First-principles data

formula & space group & system & theory & result & experiment \\
\hline
NaLa$_{2}$AuO$_{6}$ & P2$_{1}$/c & - & DFT-r2SCAN & volumetric mass density 7.26 g/cm3; decomposition energy ΔE$_{d}$ (compound minus competing phases) 16 meV per atom; energy of cohesion 5.17 eV per atom & - \\
2H-VS$_{2}$ & - & - & r²SCAN+rVV10 & volumetric mass density 3.59 g/cm3; decomposition energy ΔE$_{d}$ (compound minus competing phases) 14 meV per atom; energy of cohesion 4.75 eV per atom & - \\
TiGa3 & I4/mmm & - & DFT-r2SCAN & volumetric mass density 6.95 g/cm3; decomposition energy ΔE$_{d}$ (compound minus competing phases) 5 meV per atom; energy of cohesion 3.69 eV per atom; total DOS at the Fermi energy 0.27 per eV per atom & - \\
Mg$_{2}$BN$_{2}$Br & P$\bar{6}$m2 & - & DFT-r2SCAN & volumetric mass density 3.23 g/cm3; decomposition energy ΔE$_{d}$ (compound minus competing phases) 35 meV per atom; energy of cohesion 4.66 eV per atom & Mg2BN2Br (monoclinic): density 3.004 g/cm³ (powder, X-ray density) \\
Sc$_{5}$Cu$_{12}$Al$_{12}$ & I$\bar{4}$3m & - & DFT-PBEsol & volumetric mass density 5.18 g/cm3; decomposition energy ΔE$_{d}$ (compound minus competing phases) 105 meV per atom; total DOS at the Fermi energy 0.38 per eV per atom & - \\
Mg$_{2}$CoGaGe$_{2}$ & Pccm & non-spin-polarized & DFT-r2SCAN & volumetric mass density 5.35 g/cm3; total DOS at the Fermi energy 0.469 per eV per atom & - \\
CaYInTe$_{3}$ & P3m1 & - & DFT-r2SCAN & volumetric mass density 5.07 g/cm3; energy of cohesion 3.95 eV per atom & - \\
La₃NdNi₂Ti₂O₁₂ & P1̄ & - & r²SCAN+U & volumetric mass density 6.60 g/cm3; decomposition energy ΔE$_{d}$ (compound minus competing phases) 12 meV per atom & - \\
WOs$_{2}$Al$_{3}$Ge$_{2}$ & P4/mmm & - & DFT-r2SCAN & volumetric mass density 11.60 g/cm3; decomposition energy ΔE$_{d}$ (compound minus competing phases) 69 meV per atom; energy of cohesion 5.64 eV per atom; total DOS at the Fermi energy 0.21 per eV per atom & - \\
CaHgTi$_{2}$O$_{6}$ & Pmn2$_{1}$ & - & DFT-r2SCAN & volumetric mass density 6.30 g/cm3; decomposition energy ΔE$_{d}$ (compound minus competing phases) 43 meV per atom; energy of cohesion 5.66 eV per atom & - \\
GeSe & R$\bar{3}$m & - & r²SCAN+D4 & volumetric mass density 5.25 g/cm3; decomposition energy ΔE$_{d}$ (compound minus competing phases) -7 meV per atom & GeSe (orthorhombic, Pnma): density 5.52 g/cm³ \\
LiZn2InTe4 & Cmcm & - & DFT-r2SCAN & volumetric mass density 4.89 g/cm3; decomposition energy ΔE$_{d}$ (compound minus competing phases) 57 meV per atom; energy of cohesion 2.62 eV per atom & - \\
pyrite-type SnO$_{2}$ & - & - & DFT-r2SCAN & volumetric mass density 7.54 g/cm3; decomposition energy ΔE$_{d}$ (compound minus competing phases) 99 meV per atom; energy of cohesion 4.75 eV per atom & SnO2 (P42/mnm): density 6.99 g/cm³, cohesive energy 4.76 eV per atom (heats of formation) \\
MnFeP$_{4}$ & P2/m & - & DFT-r2SCAN & volumetric mass density 4.99 g/cm3; energy of cohesion 3.98 eV per atom & - \\
CsSbAs & Fmmm & - & r²SCAN+rVV10 & volumetric mass density 4.02 g/cm3; decomposition energy ΔE$_{d}$ (compound minus competing phases) 99 meV per atom; energy of cohesion 2.59 eV per atom & - \\
BaSr$_{3}$Mn$_{4}$O$_{12}$ & P$\bar{3}$m1 & - & r²SCAN+U & volumetric mass density 5.64 g/cm3; decomposition energy ΔE$_{d}$ (compound minus competing phases) 4 meV per atom & - \\
WRuOs & Ama2 & - & DFT-r2SCAN & volumetric mass density 18.16 g/cm3; decomposition energy ΔE$_{d}$ (compound minus competing phases) 104 meV per atom; energy of cohesion 7.40 eV per atom; total DOS at the Fermi energy 0.85 per eV per atom & - \\
Sc2SCl2 & P-31m & - & DFT-r2SCAN & volumetric mass density 2.98 g/cm3; energy of cohesion 4.94 eV per atom; total DOS at the Fermi energy 0.256 per eV per atom & - \\
Ni2AsSe & P-6m2 & - & DFT-r2SCAN & volumetric mass density 7.67 g/cm3; decomposition energy ΔE$_{d}$ (compound minus competing phases) 64 meV per atom; energy of cohesion 3.94 eV per atom; total DOS at the Fermi energy 0.64 per eV per atom & - \\
V$_{2}$W$_{2}$O$_{11}$ & P$\bar{1}$ & - & r²SCAN+U & volumetric mass density 5.51 g/cm3; decomposition energy ΔE$_{d}$ (compound minus competing phases) 23 meV per atom & - \\
AgSn$_{2}$Sb$_{3}$ & Cc & - & r²SCAN+rVV10 & volumetric mass density 5.86 g/cm3; decomposition energy ΔE$_{d}$ (compound minus competing phases) 73 meV per atom; energy of cohesion 3.02 eV per atom; total DOS at the Fermi energy 0.05 per eV per atom & - \\
La$_{3}$RuN$_{5}$ & I4/mcm & - & r²SCAN+rVV10 & volumetric mass density 7.12 g/cm3; decomposition energy ΔE$_{d}$ (compound minus competing phases) 87 meV per atom; energy of cohesion 5.89 eV per atom; total DOS at the Fermi energy 0.08 per eV per atom & - \\
SrHoNiH$_{5}$ & P2$_{1}$3 & - & DFT-r2SCAN & volumetric mass density 5.43 g/cm3; decomposition energy ΔE$_{d}$ (compound minus competing phases) 30 meV per atom & - \\
VCr$_{3}$B$_{8}$ & Cm & - & DFT-r2SCAN & volumetric mass density 5.13 g/cm3; energy of cohesion 5.81 eV per atom; total DOS at the Fermi energy 0.306 per eV per atom & - \\
Li$_{4}$PbTe$_{3}$ & R$\bar{3}$m & - & r²SCAN+rVV10 & volumetric mass density 4.97 g/cm3; decomposition energy ΔE$_{d}$ (compound minus competing phases) 17 meV per atom; energy of cohesion 3.13 eV per atom & - \\
Hf$_{3}$TiNi$_{2}$Pd$_{2}$Ge$_{4}$ & Cmm2 & - & DFT-r2SCAN & volumetric mass density 9.64 g/cm3; decomposition energy ΔE$_{d}$ (compound minus competing phases) 66 meV per atom; energy of cohesion 5.48 eV per atom & - \\
Ca$_{9}$Sn$_{3}$Si$_{4}$O$_{16}$I$_{8}$ & P1 & - & r²SCAN+rVV10 & volumetric mass density 4.34 g/cm3; decomposition energy ΔE$_{d}$ (compound minus competing phases) 26 meV per atom; energy of cohesion 5.26 eV per atom & - \\
LaInN$_{2}$ & I$\bar{4}$2d & - & DFT-r2SCAN & volumetric mass density 6.32 g/cm3; decomposition energy ΔE$_{d}$ (compound minus competing phases) 100 meV per atom; energy of cohesion 4.69 eV per atom & - \\
B$_{3}$AsSe$_{2}$ & R3m & - & r²SCAN+rVV10 & volumetric mass density 4.78 g/cm3; energy of cohesion 4.71 eV per atom & - \\
NbTeS$_{4}$ & P2$_{1}$/c & - & vdW-DF3-opt2 & volumetric mass density 3.88 g/cm3; decomposition energy ΔE$_{d}$ (compound minus competing phases) 88 meV per atom; total DOS at the Fermi energy 0.22 per eV per atom & - \\
TlPbCuSiO$_{4}$ & P2$_{1}$/c & - & r²SCAN+U & volumetric mass density 6.81 g/cm3 & - \\
Tl2Cu2SiTe4 & Ibam & - & DFT-r2SCAN & volumetric mass density 6.90 g/cm3; decomposition energy ΔE$_{d}$ (compound minus competing phases) 44 meV per atom; energy of cohesion 3.05 eV per atom; total DOS at the Fermi energy 0.06 per eV per atom & - \\